Crystal  Symmetry  Theory  Volume per atom [Å³/atom]
AlHf₂O₃  P2₁/c, monoclinic  r²SCAN  13.7
Zr₅Co₃C  P4/mmm, tetragonal  r²SCAN  16.7
BiCrBPTe6  P21  r2SCAN+rVV10  27.3
Zr₃Cu₅  Fmm2, orthorhombic  r²SCAN  15.9
BiCoMn2O6  P21/m  r2SCAN+U+rVV10  10.9
ZrCoNi2P  Pmmn  r2SCAN+rVV10  13.0
Fe3MoO6  R3  r2SCAN+U  10.7
BaMn₂Cr₂F₁₂  Pn3̄m, cubic  r²SCAN  15.3
Bi₂SO₅  P1̄, triclinic  r2SCAN+rVV10  14.4
WB₂O₅  P2₁/c, monoclinic  r2SCAN+U  8.5
LaCuZrN₂  P1̄, triclinic  r²SCAN  15.2
GaSi₃  P3̄m1, trigonal  r²SCAN  20.5
Mn₂Os₂O₇  I4₁22, tetragonal  r2SCAN+U  11.5
PdTiS₂  P4/mmm, tetragonal  r2SCAN+rVV10  16.9
NiCoO₃  R3, rhombohedral  r2SCANh  8.6
Nb₃C  C2/m, monoclinic  r²SCAN  15.1